* In₃BP₃As (Cm, #8): GFN1-xTB (tight binding) average volume per atom 22.6 Å3/atom
* BaNi2Ge2 (Fmmm): r²SCAN average volume per atom 20.3 Å3/atom
* Nb8In (Fmmm): r2SCAN+D3(BJ) average volume per atom 18.1 Å3/atom
* Mo5RuAgAl (Pmm2): r²SCAN average volume per atom 15.2 Å3/atom
* ZrAlSe (zirconium aluminum selenide) (P4/nmm, #129): SevenNet-0 (machine-learned potential) average volume per atom 19.9 Å3/atom
* CuTiGe (copper titanium germanide) (I4/mmm, #139): r2SCAN+SOC average volume per atom 14.4 Å3/atom
* Mg-Nb-Ir-Zn compound MgNbIrZn (F4̄3m, #216): GGA-PBEsol average volume per atom 15.4 Å3/atom
* BaSr₂MgSi₂O₈ (P3̄m1, #164): GGA-PBEsol average volume per atom 13.0 Å3/atom